DFT results

a-InGaZnO4 obtained at a quenching rate of 270 K ps⁻¹, In atom (with a share of the trapped electrons; neighbours O at 2.08, 2.14, 2.26, 2.31 and 2.51 Å; nearest metal Zn at 2.89 Å; 1.88 Å from the defect) at an O vacancy (charge 0; the missing O was bonded to 2 In and 2 Zn; nearest metals Zn at 1.5 Å, Zn at 1.9 Å, In at 1.9 Å, In at 2.4 Å and Ga at 3.5 Å) by r2SCAN ΔSCF (remark: not checked against measurements; a learned potential made the glass) => In 3d BE shift vs. mean In BE of the defect-free film -0.45 eV
amorphous In-Ga oxide (In:Ga = 3:1), In atom (with a share of the trapped electrons; neighbours O at 2.07, 2.15, 2.16 and 2.19 Å; nearest metal In at 2.87 Å; 2.19 Å from the defect) at an O vacancy (charge 0; the missing O was bonded to 4 In; nearest metals In at 1.8 Å, In at 2.2 Å, In at 2.3 Å, In at 2.4 Å and Ga at 3.6 Å) by LAK ΔSCF on r2SCAN geometries (remark: not checked against measurements; a learned potential made the glass) => In 3d BE shift vs. mean In BE of the defect-free film -0.32 eV
a-In-Ga-O (cation ratio In:Ga = 1:1), In atom (neighbours O at 2.10, 2.12, 2.18, 2.19, 2.24 and 2.28 Å; nearest metal Ga at 3.21 Å), quenched structure 1, no defects by r2SCAN ΔSCF (remark: not checked against measurements; a learned potential made the glass) => In 3d BE shift vs. mean In BE of the defect-free film -0.26 eV
amorphous oxide with a metal composition of In:Ga:Zn = 3:1:1, In atom (with a share of the trapped electrons; neighbours O at 2.15, 2.21, 2.27 and 2.28 Å; nearest metal In at 2.80 Å; 1.74 Å from the defect) at an O vacancy (charge 0; the missing O was bonded to 3 In; nearest metals In at 1.7 Å, In at 2.0 Å, In at 2.6 Å, Zn at 3.3 Å and In at 3.6 Å) by LAK ΔSCF on r2SCAN geometries (remark: not checked against measurements; a learned potential made the glass) => In 3d BE shift vs. mean In BE of the defect-free film -0.25 eV
a-In-Zn-O (cation ratio In:Zn = 1:3), In atom (with a share of the trapped electrons; neighbours O at 2.20, 2.25, 2.26, 2.27 and 2.38 Å; nearest metal Zn at 2.72 Å; 2.13 Å from the defect) at an O vacancy holding one H (charge -1; as H on metal; the missing O was bonded to 1 In and 3 Zn; nearest metals Zn at 1.5 Å, Zn at 2.0 Å, Zn at 2.1 Å, In at 2.1 Å and In at 3.5 Å) by LAK ΔSCF on r2SCAN geometries (remark: not checked against measurements; a learned potential made the glass; it may ionize in a larger cell; metals trap two of the electrons, and in HSE06 such forms are almost never as stable as charge +1; without the cell's charged background, about 0.2 eV higher per unit of positive charge) => In 3d BE shift vs. mean In BE of the defect-free film -0.36 eV
a-In-Ga-O (cation ratio In:Ga = 1:2), random atom, defect-free by r2SCAN ΔSCF (remark: not checked against measurements; a learned potential made the glass) => In 3d chemical shift with respect to the average In 3d binding energy in the defect-free film, highest of 4 sites 0.36 eV, 1σ scatter in ΔE_B(In 3d) over 4 sites 0.21 eV, mean O 1s core-level binding-energy shift over 16 sites (relative to the O mean in the defect-free film) -0.03 eV, O 1s BE shift vs. the defect-free film's O mean (lowest of 16 sites) -0.64 eV, O 1s chemical shift with respect to the average O 1s binding energy in the defect-free film, highest of 16 sites 0.47 eV, 1σ scatter in ΔE_B(O 1s) over 16 sites 0.35 eV
amorphous oxide with a metal composition of In:Ga:Zn = 2:2:1, In atom (with a share of the trapped electrons; neighbours O at 2.16, 2.17, 2.26 and 2.27 Å; nearest metal In at 2.79 Å; 3.98 Å from the defect) at interstitial H (charge -1; as a hydroxyl; nearest metals Zn at 2.4 Å, Zn at 2.5 Å, In at 2.8 Å, In at 2.9 Å and In at 2.9 Å) by HSE06 ΔSCF on r2SCAN geometries (remark: not checked against measurements; a learned potential made the glass; metals trap two of the electrons, and in HSE06 such forms are almost never as stable as charge +1; includes a lasting rearrangement of the glass; without the cell's charged background, about 0.2 eV higher per unit of positive charge) => In 3d BE shift vs. mean In BE of the defect-free film -0.43 eV
amorphous In-Ga-Zn oxide (In:Ga:Zn = 2:1:2), In atom (with a share of the trapped electrons; neighbours O at 2.12, 2.13, 2.16 and 2.26 Å; nearest metal Zn at 3.07 Å; 1.88 Å from the defect) at an O vacancy (charge 0; the missing O was bonded to 3 In; nearest metals In at 1.8 Å, In at 1.9 Å, In at 2.5 Å, In at 3.2 Å and Zn at 3.5 Å) by r2SCAN ΔSCF (remark: not checked against measurements; a learned potential made the glass) => In 3d BE shift vs. mean In BE of the defect-free film -0.04 eV
a-In-Zn-O (cation ratio In:Zn = 2:1), In atom (with a share of the trapped electrons; neighbours O at 2.13, 2.17, 2.29 and 2.42 Å; nearest metal Zn at 2.65 Å; 2.53 Å from the defect) at interstitial H (charge -1; as a hydroxyl; nearest metals In at 2.5 Å, Zn at 2.6 Å, In at 2.7 Å, In at 2.9 Å and In at 2.9 Å) by r2SCAN ΔSCF (remark: not checked against measurements; a learned potential made the glass; it may ionize in a larger cell; metals trap two of the electrons, and in HSE06 such forms are almost never as stable as charge +1; includes a lasting rearrangement of the glass; without the cell's charged background, about 0.2 eV higher per unit of positive charge) => In 3d BE shift vs. mean In BE of the defect-free film -0.27 eV
amorphous oxide with a metal composition of In:Ga:Zn = 2:1:1, In atom (with a share of the trapped electrons; neighbours O at 2.14, 2.20, 2.26, 2.26 and 2.40 Å; nearest metal Zn at 2.85 Å; 2.25 Å from the defect) at an O vacancy (charge 0; the missing O was bonded to 2 In, 1 Ga and 1 Zn; nearest metals Zn at 1.4 Å, In at 2.3 Å, In at 2.4 Å, Ga at 2.4 Å and Zn at 3.5 Å) by r2SCAN ΔSCF (remark: not checked against measurements; a learned potential made the glass; it may ionize in a larger cell) => In 3d BE shift vs. mean In BE of the defect-free film -0.88 eV
amorphous oxide with a metal composition of In:Ga:Zn = 5:1:3, In atom (neighbours O at 2.20, 2.23, 2.23, 2.25, 2.30 and 2.44 Å; H at 1.88 Å; nearest metal Zn at 3.08 Å; 1.88 Å from the defect) at interstitial H (charge -1; as H on metal; nearest metals In at 1.9 Å, In at 1.9 Å, In at 2.5 Å, In at 2.8 Å and Zn at 3.3 Å) by HSE06 ΔSCF on r2SCAN geometries (remark: not checked against measurements; a learned potential made the glass; usually not the lowest form at this charge; without the cell's charged background, about 0.2 eV higher per unit of positive charge) => In 3d BE shift vs. mean In BE of the defect-free film -0.22 eV
amorphous In-Ga-Zn oxide (In:Ga:Zn = 10:1:1), In atom (neighbours O at 2.06, 2.12, 2.21, 2.24, 2.24 and 2.63 Å; nearest metal In at 3.23 Å; 2.68 Å from the defect) at interstitial H (charge +1; as a hydroxyl; nearest metals In at 2.7 Å, In at 2.7 Å, In at 2.8 Å, In at 2.8 Å and In at 2.9 Å) by r2SCAN ΔSCF (remark: not checked against measurements; a learned potential made the glass; without the cell's charged background, about 0.2 eV higher per unit of positive charge) => In 3d BE shift vs. mean In BE of the defect-free film 0.37 eV
amorphous oxide with a metal composition of In:Ga:Zn = 1:3:2, In atom (neighbours O at 2.03, 2.08, 2.10, 2.19 and 2.40 Å; nearest metal Ga at 2.93 Å), quenched structure 1, no defects by HSE06 ΔSCF on r2SCAN geometries (remark: not checked against measurements; a learned potential made the glass) => In 3d BE shift vs. mean In BE of the defect-free film -0.13 eV
a-In-Ga-O (cation ratio In:Ga = 2:1), In atom (with a share of the trapped electrons; neighbours O at 2.17, 2.19, 2.22 and 2.29 Å; nearest metal In at 2.97 Å; 3.59 Å from the defect) at interstitial H (charge -1; as a hydroxyl; nearest metals In at 2.4 Å, In at 2.6 Å, In at 2.7 Å, In at 2.8 Å and Ga at 3.1 Å) by LAK ΔSCF on r2SCAN geometries (remark: not checked against measurements; a learned potential made the glass; metals trap two of the electrons, and in HSE06 such forms are almost never as stable as charge +1; without the cell's charged background, about 0.2 eV higher per unit of positive charge) => In 3d BE shift vs. mean In BE of the defect-free film -0.35 eV
amorphous oxide with a metal composition of In:Ga:Zn = 1:1:2, In atom (with a share of the trapped electrons; neighbours O at 2.13, 2.13 and 2.26 Å; nearest metal Zn at 2.71 Å; 2.75 Å from the defect) at interstitial H (charge -1; as a hydroxyl; nearest metals In at 2.5 Å, In at 2.6 Å, In at 2.8 Å, Zn at 2.8 Å and Ga at 3.0 Å) by r2SCAN ΔSCF (remark: not checked against measurements; a learned potential made the glass; metals trap two of the electrons, and in HSE06 such forms are almost never as stable as charge +1; includes a lasting rearrangement of the glass; without the cell's charged background, about 0.2 eV higher per unit of positive charge) => In 3d BE shift vs. mean In BE of the defect-free film -0.48 eV
amorphous In2O3, In atom (neighbours O at 2.08, 2.11, 2.14, 2.16 and 2.24 Å; nearest metal In at 3.27 Å; 2.74 Å from the defect) at interstitial H (charge +1; as a hydroxyl; nearest metals In at 2.7 Å, In at 2.7 Å, In at 2.7 Å, In at 2.8 Å and In at 2.9 Å) by HSE06 ΔSCF on r2SCAN geometries (remark: not checked against measurements; a learned potential made the glass; without the cell's charged background, about 0.2 eV higher per unit of positive charge) => In 3d BE shift vs. mean In BE of the defect-free film 0.36 eV
Al2O3 on As-terminated In0.5Ga0.5As(001), In atom (bonded to 3 As at 2.55 to 2.56 Å; 4.2 Å from the defect's centre; 5.7 Å into the In0.5Ga0.5As from the interface) at O on As's site with added H (charge +2; 3.0 Å into the In0.5Ga0.5As from the interface) in a stack by HSE06 ΔSCF (remark: atoms' shifts narrowly missed their lab check; one small model of the interface; the alloy is an ordered stand-in) => In 3d core-level shift (CLS) from the mean binding energy inside the In0.5Ga0.5As in the absence of the defect 0.91 eV
amorphous oxide with a metal composition of In:Ga:Zn = 1:3:6, In atom (neighbours O at 2.05, 2.09, 2.13, 2.19 and 2.25 Å; nearest metal Ga at 3.07 Å), quenched structure 2, no defects by HSE06 ΔSCF on r2SCAN geometries (remark: not checked against measurements; a learned potential made the glass) => In 3d BE shift vs. mean In BE of the defect-free film 0.28 eV
amorphous oxide with a metal composition of In:Ga:Zn = 3:1:2, In atom (neighbours O at 2.07, 2.12, 2.15, 2.23 and 2.28 Å; nearest metal In at 3.28 Å; 3.01 Å from the defect) at an O vacancy (charge +2; the missing O was bonded to 3 In and 1 Zn; nearest metals Zn at 1.9 Å, In at 1.9 Å, In at 2.6 Å, In at 2.9 Å and In at 3.0 Å) by LAK ΔSCF on r2SCAN geometries (remark: not checked against measurements; a learned potential made the glass; without the cell's charged background, about 0.2 eV higher per unit of positive charge) => In 3d BE shift vs. mean In BE of the defect-free film 0.49 eV
a-In-Zn-O (cation ratio In:Zn = 5:1), In atom (neighbours O at 2.09, 2.13, 2.18, 2.25 and 2.32 Å; nearest metal Zn at 3.34 Å; 2.73 Å from the defect) at an O vacancy (charge +2; the missing O was bonded to 4 In and 1 Zn; nearest metals Zn at 2.2 Å, In at 2.5 Å, In at 2.6 Å, In at 2.7 Å and In at 2.8 Å) by LAK ΔSCF on r2SCAN geometries (remark: not checked against measurements; a learned potential made the glass; without the cell's charged background, about 0.2 eV higher per unit of positive charge) => In 3d BE shift vs. mean In BE of the defect-free film 0.47 eV
amorphous oxide with a metal composition of In:Ga:Zn = 4:1:1, In atom (with a share of the trapped electrons; neighbours O at 2.10, 2.15, 2.18 and 2.33 Å; nearest metal In at 3.04 Å; 5.82 Å from the defect) at interstitial H (charge -1; as a hydroxyl; nearest metals Ga at 2.4 Å, In at 2.6 Å, In at 2.7 Å, In at 2.8 Å and In at 3.2 Å) by r2SCAN ΔSCF (remark: not checked against measurements; a learned potential made the glass; metals trap two of the electrons, and in HSE06 such forms are almost never as stable as charge +1; includes a lasting rearrangement of the glass; without the cell's charged background, about 0.2 eV higher per unit of positive charge) => In 3d BE shift vs. mean In BE of the defect-free film -0.45 eV
a-In-Zn-O (cation ratio In:Zn = 1:1), In atom (with a share of the trapped electrons; neighbours O at 2.17, 2.18, 2.19, 2.49 and 2.53 Å; nearest metal Zn at 2.98 Å; 1.95 Å from the defect) at an O vacancy (charge 0; the missing O was bonded to 2 In and 2 Zn; nearest metals Zn at 1.6 Å, In at 2.0 Å, Zn at 2.1 Å, In at 2.3 Å and Zn at 3.4 Å) by HSE06 ΔSCF on r2SCAN geometries (remark: not checked against measurements; a learned potential made the glass; it may ionize in a larger cell) => In 3d BE shift vs. mean In BE of the defect-free film -0.13 eV
amorphous oxide with a metal composition of In:Ga:Zn = 3:2:1, In atom (with a share of the trapped electrons; neighbours O at 2.16, 2.28, 2.31 and 2.38 Å; nearest metal In at 2.89 Å; 5.52 Å from the defect) at interstitial H (charge -1; as a hydroxyl; nearest metals Ga at 2.3 Å, Zn at 2.5 Å, Ga at 2.6 Å, In at 2.8 Å and In at 2.8 Å) by HSE06 ΔSCF on r2SCAN geometries (remark: not checked against measurements; a learned potential made the glass; metals trap two of the electrons, and in HSE06 such forms are almost never as stable as charge +1; includes a lasting rearrangement of the glass; without the cell's charged background, about 0.2 eV higher per unit of positive charge) => In 3d BE shift vs. mean In BE of the defect-free film -0.05 eV
amorphous oxide with a metal composition of In:Ga:Zn = 4:2:3, In atom (neighbours O at 2.06, 2.09, 2.09 and 2.13 Å; nearest metal Zn at 3.20 Å; 2.48 Å from the defect) at an O vacancy (charge +2; the missing O was bonded to 1 In, 1 Ga and 1 Zn; nearest metals Zn at 2.1 Å, Ga at 2.4 Å, In at 2.5 Å, In at 3.0 Å and Zn at 3.0 Å) by r2SCAN ΔSCF (remark: not checked against measurements; a learned potential made the glass; without the cell's charged background, about 0.2 eV higher per unit of positive charge) => In 3d BE shift vs. mean In BE of the defect-free film 0.55 eV
amorphous In-Ga-Zn oxide (In:Ga:Zn = 1:2:1), In atom (with a share of the trapped electrons; neighbours O at 2.12, 2.14, 2.22, 2.31 and 2.52 Å; nearest metal Ga at 2.60 Å; 4.31 Å from the defect) at interstitial H (charge -1; as a hydroxyl; nearest metals Ga at 2.4 Å, In at 2.5 Å, Ga at 2.8 Å, Ga at 2.9 Å and In at 3.0 Å) by r2SCAN ΔSCF (remark: not checked against measurements; a learned potential made the glass; it may ionize in a larger cell; metals trap two of the electrons, and in HSE06 such forms are almost never as stable as charge +1; includes a lasting rearrangement of the glass; without the cell's charged background, about 0.2 eV higher per unit of positive charge) => In 3d BE shift vs. mean In BE of the defect-free film -0.89 eV
amorphous oxide with a metal composition of In:Ga:Zn = 2:3:1, In atom (neighbours O at 2.08, 2.16, 2.21, 2.21, 2.22 and 2.22 Å; nearest metal In at 3.28 Å; 2.65 Å from the defect) at interstitial H (charge +1; as a hydroxyl; nearest metals Ga at 2.4 Å, In at 2.6 Å, In at 2.9 Å, Zn at 3.0 Å and Ga at 3.1 Å) by r2SCAN ΔSCF (remark: not checked against measurements; a learned potential made the glass; includes a lasting rearrangement of the glass; without the cell's charged background, about 0.2 eV higher per unit of positive charge) => In 3d BE shift vs. mean In BE of the defect-free film -0.21 eV